Task: estimate the PBE result for a hexagonal Laves phase CeOs2(10-10) slab.
Answer: work function 3.01 eV

Q: What does r2SCAN+rVV10 give for a cubic LiPtAl2(110) slab (#225)?
A: The work function is 3.77 eV.

Task: estimate the PBE result for the (101) surface of MnP-type WP (Pnma).
Answer: work function 4.70 eV

Task: estimate the r2SCAN result for the (110) surface of ZrPt2Zn (Fm-3m).
Answer: work function 4.25 eV

Q: What does PBE give for the (010) surface of BaPb (Cmcm)?
A: The work function is 2.07 eV.

Task: estimate the r2SCAN+rVV10 result for a hexagonal Ba3ScTe2S3(21-30) slab (#193).
Answer: work function 2.23 eV

Q: What does PBE give for an orthorhombic Ca2AuN(041) slab (#63)?
A: The work function is 2.64 eV.

Q: What does r2SCAN give for an orthorhombic BaNiP(101) slab (#62) (nonmagnetic calculation)?
A: The work function is 1.75 eV.

Task: estimate the r2SCAN+rVV10 result for the (211) surface of CaPt (Pm-3m).
Answer: work function 3.22 eV

Task: estimate the r2SCAN result for a cubic TiBe(210) slab (#221).
Answer: work function 3.92 eV

Q: What does r2SCAN give for the (021) surface of ThGe2 (Cmcm)?
A: The work function is 4.23 eV.

Q: What does r2SCAN+rVV10 give for an alpha-Po(10-11) slab?
A: The work function is 4.54 eV.

Task: estimate the r2SCAN result for the (011) surface of RuIr (Pmma).
Answer: work function 5.18 eV

Q: What does r2SCAN+rVV10 give for a rhombohedral Hf9Pb2C8(0001) slab (#166)?
A: The work function is 4.83 eV.

Q: What does r2SCAN+rVV10 give for a tetragonal Ca2Pd2Cd(100) slab (#127) (alternative termination)?
A: The work function is 3.52 eV.

Q: What does r2SCAN give for the (10-10) surface of SrRh (P63/mmc)?
A: The work function is 2.10 eV.

Q: What does r2SCAN give for a tetragonal Mg4PdPt4(110) slab (#139)?
A: The work function is 4.15 eV.

Task: estimate the r2SCAN+rVV10 result for the (001) surface of GaZrSe (I4/mmm).
Answer: work function 5.24 eV

Q: What does r2SCAN give for a B2 RhGa(100) slab?
A: The work function is 4.38 eV.

Task: estimate the r2SCAN result for a cubic Re3As7(211) slab (#229).
Answer: work function 4.85 eV

Q: What does r2SCAN give for a tetragonal Mo2N(001) slab?
A: The work function is 3.68 eV.
In experiments on Mo2N (phase not stated), the work function is 5.33 eV.

Task: estimate the r2SCAN result for a tetragonal La3Ta2N6(105) slab (#139).
Answer: work function 3.63 eV

Task: estimate the r2SCAN result for the (001) surface of BaPaIr2 (Pmmn).
Answer: work function 1.83 eV

Q: What does r2SCAN+rVV10 give for a tetragonal La2Ni2Cd(100) slab (#127) (nonmagnetic calculation)?
A: The work function is 2.64 eV.